Computed values

PBEsol + transition-state theory with r2SCAN vibrations predicts that scandium monosilicide (ScSi) [Cmcm] (Sc-rich by 0.2 at.%) (remark: the same calculation in r2SCAN missed its lab check on diffusion in compounds; a lower path may exist) has a Arrhenius activation energy at 300 °C of the net-transport (not tracer) diffusivity of Sc (along a) of 3.36 eV, a log10 of the net-transport (not tracer) diffusivity of Sc in cm²/s at 100 °C (along a) of -48.1, a log10 of the net-transport (not tracer) diffusivity of Sc in cm²/s at 300 °C (along a) of -32.2 and a log10 of the net-transport (not tracer) diffusivity of Sc in cm²/s at 400 °C (along a) of -27.9.